Simulation summary

According to TASK, an O vacancy near the a-Al$_2$O$_3$/ZnO(11$\bar{2}$0) interface (z = 0.5 Å into a-Al$_2$O$_3$ (z = 0 at interface 1), bonding neighbors: 2 Al, 1 Zn) (remark: one site in one model; one charge is only metastable; a lower structure may be missing; the same calculation in HSE06 missed its lab check) has an energy of the +2/0 transition level relative to the valence-band edge of ZnO of 2.78 eV.